Compound & Symmetry & Method & Result \\
\hline
orthorhombic SrRuIn$_{4}$ & Pmma & r2SCAN & mean Bader effective charge Q$_{B}$ of Sr 1.34 e; mean Bader effective charge Q$_{B}$ of Ru -0.97 e; mean Bader effective charge Q$_{B}$ of In -0.09 e \\
ScRhCuIn & F-43m & r2SCAN & mean Bader effective charge Q$_{B}$ of Sc 1.57 e; mean Bader effective charge Q$_{B}$ of Rh -1.30 e; mean Bader effective charge Q$_{B}$ of Cu -0.46 e; mean Bader effective charge Q$_{B}$ of In 0.18 e \\